First-principles data

Within PBEsol, the (010) face of orthorhombic PdGe (5.3 Å film) is found to have an electron work function of 4.56 eV. Within PBE, a neutral Ti-on-Ni antisite in TiCoNiSi6 (P3m1) (36-atom cell, from the pure elements) is found to have a ΔEf of 2.45 eV.